DFT (r2SCAN) predicts that GaCo6V [P4/mmm] has an average on-site plus induced spin moment μ_s per V of 1.55 Bohr magnetons.